- Ge at the Σ13 (510)[001] symmetric tilt grain boundary in bcc Mo, one solute atom per 0.76 nm²: r²SCAN (remark: not checked against measurements) energy change on moving the solute from a substitutional site in bulk Mo to its most stable site on either fracture surface -2.38 eV
- interfacial Rh at coincident Mo(001)/TiN(001), one solute per 0.79 nm² of interface, lattice-matched at 8:9 surface cells with a 45° twist, mismatch strain of -0.7% and -0.7% taken up by TiN: r²SCAN (remark: not checked against measurements; an idealized interface, with no sites tried inside the TiN) free-surface segregation energy in molybdenum, solute on the Mo fracture surface, referenced to a bulk substitutional site (negative if bound) -1.59 eV